First-principles data

According to DFT (LDA), Ba<sub>2</sub>CoB<sub>2</sub>O<sub>6</sub> (R-3m) has a calculated band-gap energy of 0.00 eV.
At the rigid-ion Morse (force field) level, Ba<sub>3</sub>Sr<sub>2</sub>ZnO<sub>6</sub> (C2) shows a lowest Γ-point phonon frequency excluding acoustic modes (imaginary reported as negative) of 50.12 1/cm.